Compound; System; Functional; Remark; Result
glassy InGaZnO4; "In atom (neighbours O at 2.10, 2.10, 2.12, 2.22 and 2.33 Å; nearest metal Zn at 2.95 Å; 2.51 Å from the defect) at an O vacancy (charge +1; the missing O was bonded to 1 In and 3 Ga; nearest metals Ga at 2.0 Å, Ga at 2.3 Å, Ga at 2.4 Å, In at 2.5 Å and Ga at 3.7 Å)"; LAK on r2SCAN geometries; "a learned potential made the glass; it may ionize in a larger cell; this form is never the stable one in HSE06"; "s-channel spin population in the atom's projector augmented-wave sphere 0.003 electrons; p component of the local spin magnetization in the PAW sphere 0.000 electrons; d-projected spin population within the atomic PAW sphere 0.001 electrons"
SiBr4* → SiBr3* + Br* on the Si-terminated tetragonal WSi2(112) surface; -; RPBE//rev-vdW-DF2; the reactant is unbound in this method, so this means little; activation energy from the adsorbed reactant 0.40 eV